Computed values

At the rev-vdW-DF2 level, the band of the bend of OH bonded to two Hf (the 4th highest in wavenumber of 7 such; one mode per cell) at the reacting site after the step O-HfCl3* + H2O → O-HfCl2(OH)* + HCl (earlier: HfCl4 binds at O-H and loses Cl as HCl) on amorphous HfO₂ with 6.7 OH/nm² (1.2 nm² per periodic cell) (remark: such values missed their lab check in r2SCAN+rVV10; one small patch, and a learned potential made the glass; the product may have lower forms) shows a harmonic wavenumber of 799 cm-1. According to r2SCAN+rVV10, a loss peak (mostly the antisymmetric C-H stretch of CH3 bonded to Si) in the infrared difference spectrum (after less before, reacting groups only, field normal to the surface, 20 cm-1 line width) of the step O-SiMe3* + Al2Me6 → O-Al2Me5* + SiMe4 (earlier: SiMe3(NMe2) binds at O-H and loses NMe2 as HNMe2) on hydroxylated α-Al₂O₃(0001) surface with 15.3 bridging OH groups per nm² (1.4 nm² per periodic cell) (remark: such values missed their lab check in r2SCAN+rVV10; the product may have lower forms) has a harmonic wavenumber of 3081 cm-1. At the r2SCAN+rVV10 level, the band of the twist of CH2 bonded to C and three Mo (mixed with the antisymmetric deformation of CH3 bonded to C; rock of CH3 bonded to C; one mode per cell) at the reacting site after the step ZnEt2 → ZnEt* + Et* on clean Mo(110) (1.1 nm² per periodic cell) (remark: such values missed their lab check in r2SCAN+rVV10; the product may have lower forms) shows a harmonic wavenumber of 1167 cm-1 and a harmonic wavenumber with D in place of H of 896 cm-1. According to DFT (PBEsol), the band of the O-H stretch of OH bonded to Si (one mode per cell) at the reacting site after the step O-H* + SiH2I2 → O-SiH2I* + HI on α-cristobalite SiO2(101) with 4.9 single silanols per nm² (1.6 nm² cell) (remark: such values missed their lab check in r2SCAN+rVV10; the product may have lower forms) has a harmonic wavenumber of 3735 cm-1. At the DFT (PBEsol) level, the band of the bend of OH bonded to two Zn (one mode per cell) at the reacting site before the step O-H* + WF6 → O-WF5* + HF on amorphous InGaZnO4 with 6.9 OH per nm² (1.2 nm² cell) (remark: such values missed their lab check in r2SCAN+rVV10; one small patch, and a learned potential made the glass) shows a harmonic wavenumber of 762 cm-1. According to rev-vdW-DF2, the band of the antisymmetric C-H stretch of CH2 bonded to C and Zn (mixed with the antisymmetric C-H stretch of CH3 bonded to C; one mode per cell) at the reacting site after the step ZnEt2 → ZnEt* + Et* on clean Ru(0001) (1.0 nm² per periodic cell) (remark: such values missed their lab check in r2SCAN+rVV10; the product may have lower forms) has a harmonic wavenumber of 2990 cm-1. At the DFT (r2SCAN) level, a pair made of a Be dopant on an In site and a P vacancy defect in zincblende indium phosphide (charge 0, Cs symmetry, local vibrational mode: the 8th highest of 9, in a phonon gap) (remark: its lab check passed, but had no case like this) shows a harmonic wavenumber of 230 cm-1. At the r2SCAN+rVV10 level, a loss peak (mostly the scissor of NH2 bonded to Si) in the infrared difference spectrum (after less before, reacting groups only, field normal to the surface, 20 cm-1 line width) of the step N-HfCl3* + N2H4 → N-HfCl2(NHNH2)* + HCl (earlier: HfCl4 binds at N-H and loses Cl as HCl) on (0001) surface of β-Si₃N₄ bearing 6.0 NH₂ and 6.0 NH per square nanometer (1.5 nm² per periodic cell) (remark: such values missed their lab check in r2SCAN+rVV10; the product may have lower forms) shows a harmonic wavenumber of 1551 cm-1. At the DFT (r2SCAN) level, a pair made of a N dopant on an O site and a Sr dopant on a La site in rhombohedral perovskite lanthanum aluminate (charge +2, C1 symmetry, local vibrational mode: the 2nd highest of 3 found about its light atoms, mainly a stretch of O-N) (remark: its lab check passed, but had no case like this) shows a harmonic wavenumber of 897 cm-1, a harmonic wavenumber (¹⁵N in place of ¹⁴N at the defect's N) of 892 cm-1 and a harmonic wavenumber (¹⁸O in place of ¹⁶O at a nearby O) of 869 cm-1. At the RPBE at r2SCAN's lattice level, a pair made of an Al dopant on an Y site and a N dopant on an O site in cubic yttrium oxide (space group Ia-3, no. 206) (charge 0, C1 symmetry, local vibrational mode: the 2nd highest of 2, mainly a stretch of O-Al) (remark: its lab check passed, but had no case like this; may lie within the host's longitudinal optical band) shows a harmonic wavenumber of 622 cm-1. According to rev-vdW-DF2, the band of the rock of BH2 bonded to Si (one mode per cell) at the reacting site after the step BH3(g) → BH2* + H* (at two neighbouring top atoms (bare Si and bare Si)) on Si(111) surface with all other sites capped by H (1.2 nm² per periodic cell) (remark: the product may have lower forms) has a harmonic wavenumber of 608 cm-1. According to DFT (r2SCAN), Cd on Ga's site next to interstitial Be in wurtzite GaN (space group P63mc) (charge +1, C1 but nearly Cs symmetry, local vibrational mode: the 3rd highest of 7, in a phonon gap) (remark: its lab check passed, but had no case like this) has a harmonic wavenumber of 518 cm-1. According to RPBE at r2SCAN's lattice, a pair made of an As vacancy defect and H at an interstitial site in zincblende aluminum arsenide (charge +2, C3v symmetry, local vibrational mode: the 2nd highest of 3, a bend or wag of H across its bond to Al, 2-fold degenerate) has a harmonic wavenumber (64-site cell, one k-point) of 543 cm-1. At the RPBE level, a pair made of a C dopant on a S site and a P dopant on a S site in 2H-molybdenum disulfide (2H polytype, at the measured lattice, charge -1, C3v symmetry, local vibrational mode: the 2nd highest of 2) shows a harmonic wavenumber of 522 cm-1. At the RPBE at r2SCAN's lattice level, a pair made of a B dopant on a Mg site and a N dopant on an O site in MgO (magnesium oxide) (space group Fm-3m, no. 225) (charge 0, Cs symmetry, local vibrational mode: the 3rd highest of 4) (remark: its lab check passed, but had no case like this) shows a harmonic wavenumber of 802 cm-1.